Calculations on a vacuum-separated HfO$_{2}$ (111) slab containing 3 cation planes and constructed from the non-centrosymmetric orthorhombic structure (space group Pca2_1) (c-axis polarization, per 45 Å² cell: 1 extra OH⁻ on the positive side, 1 extra H⁺ on the negative side) with LDA on r²SCAN+rVV10 geometries (remark: not checked against measurements; sensitive to the arrangement of H) yield a vacuum level at the polarization's positive face minus that at its negative face of 0.37 eV.

Calculations on a Ga atom (bonded to 5 O; 3.93 Å from the defect) at interstitial H (charge +1; as a hydroxyl; nearest metals Ga at 2.5 Å, Ga at 2.6 Å, In at 2.7 Å, Ga at 2.7 Å and In at 2.9 Å) in amorphous In-Ga oxide (In:Ga = 1:2) with LAK on r²SCAN geometries (remark: such values missed their lab check; a learned potential made the glass; includes a lasting rearrangement of the glass) yield a quadrupole coupling C_Q of ⁷¹Ga of 18.7 MHz.

With r²SCAN-D4//ωB97X-D3(BJ), we obtain for the gas-phase dissociative ionization e⁻ + Ti(MeCp)Br3 → TiBr3 + MeCp⁺ + 2 e⁻ (remark: not checked against measurements; a ground state's spin is unsure) a thermochemical threshold energy at 0 K of 11.07 eV.

Calculations on (Ga, Ta)-codoped t-Hf$_{0.5}$Zr$_{0.5}$O$_{2}$ (P42/nmc) with dopants on 6.25% and 6.25% of cation sites, respectively (relaxed lattice parameters and positions (zero stress), one Hf$_{14}$Zr$_{14}$Ga$_{2}$Ta$_{2}$O$_{64}$ SQS, no configurational averaging) with PBEsol (remark: the same calculation in r2SCAN+rVV10 missed its lab check; the tetragonal cell has distorted in this method) yield an energy relative to the polar Pca21 phase of 20.0 meV per formula unit.

Calculations on N on O's site in HfSiO4 in I41/amd (charge +2, spin 1/2, about C1 symmetry, nucleus: O with 1 Si at 1.60 Å and 2 Hf at 2.14 to 2.33 Å, 2.48 Å from the atom with the most spin) with PBEsol on HSE06 geometries (remark: a lower, rearranged state exists) yield an isotropic ¹⁷O hyperfine coupling a of -5.01 MHz, an axial ¹⁷O hyperfine coupling b (A∥ = a + 2b) of -12.3 MHz, a quadrupole coupling eQVzz/h of ¹⁷O of -2.61 MHz and a net spin on the atom (in its Voronoi cell) of 0.075 electrons.

With HSE06 ΔSCF on r²SCAN geometries, we obtain for amorphous In-Zn mixed oxide with a molar In-to-Zn ratio of 1:1 (melt-quench model no. 2, without defects) (remark: such values missed their lab check; a learned potential made the glass) a change in the mean binding-energy difference O 1s less In 3d (relative to crystalline In2O3) of -0.16 eV and a change in the mean binding-energy difference O 1s less Zn 2p (relative to crystalline ZnO) of -0.41 eV.

With RPBE//rev-vdW-DF2, we obtain for the reaction WHCl$_{4}$* + H* → WCl$_{4}$* + H$_{2}$* on the W(110) surface (remark: only an estimate, as no saddle converged) an activation barrier from the separately adsorbed reactants of 1.47 eV.

With rev-vdW-DF2, we obtain for C/NiAl(100) adlayer system with atomic C on the Al termination (in-plane cell area 1.0 nm²) (remark: not checked against measurements; the surface itself rearranges; at best metastable in rev-vdW-DF2) a mean formation energy per adsorbate (10.0 per nm², against CH4(g) and H2(g)) of 1.91 eV.